Calculated properties

At the DFT (PBEsol) level, TaPdZn₂ (P4/mmm) shows a lowest optical phonon frequency at Γ (imaginary shown as negative) of 108.2 cm⁻¹, a phonon contribution to the basal-plane electrical resistivity at 300 K of 12.96 uOhm cm, a c-axis ρ_e-ph at 300 K of 19.66 uOhm cm, an electron-phonon mass enhancement parameter λ of 0.392 and an electronic mean free path at T = 300 K of 9.375 nm.
According to PET-OMat-S (machine-learned potential), MoRhAg (Imm2) has an average volume per atom of 15.5 A^3/atom.
According to RPA@r2SCAN, AuZn (Pmma) (remark: doubtful: it includes the strain energy of another functional's geometry) has a heat of formation of -0.24 eV per atom. In experiments on AuZn (Pm-3m), the formation enthalpy is -46.1 kJ/mol (298 K).
At the GFN1-xTB (tight binding) level, Ge₂Si (P3m1) ((0001)-plane biaxial strain: -2.25%) shows an energy relative to the unstrained structure of 11.95 meV/atom and a ⟨σ_∥⟩ (tension positive) of -3.690 GPa.
At the DFT-LDA level, BaSc₂La (P4/mmm) (remark: doubtful) shows a density of electronic states g(E) within roughly 0.2 eV on either side of the Fermi level of 1.769 states/eV per atom and a mean Fermi velocity ⟨v_F⟩ of 2.192 10⁵ m/s.
At the SevenNet-l3i5 (machine-learned potential) level, Sc₃LiAl₂ (P4/mmm) shows an average volume per atom of 19.9 A^3/atom.
At the optB88-vdW level, Nb₃Pd₂ (I4/mmm) (+3% equibiaxial strain in (001), other strain components zero) shows a computed band-gap energy of 0.00 eV.
According to HSE06 hybrid DFT, Ti3Fe2Ga3 (P-62m) has an average volume per atom of 14.2 A^3/atom.
According to HSE06 hybrid DFT, Zr3Ag2PdAl3 (P-62m) has a computed band-gap energy of 0.00 eV.
At the optB88-vdW level, SnSiO₄ (I-4) (under 10 GPa) shows a computed minimum direct energy gap of 2.881 eV.
According to r2SCAN meta-GGA, Hf2GeN4 (I-42d) (-2.4% uniaxial strain along [001]) has a ⟨ε_⊥⟩ of 0.587 %.
At the DFT (PBEsol) level, MgCd₂Se₃ (Cmc2₁) shows an average volume per atom of 27.4 A^3/atom.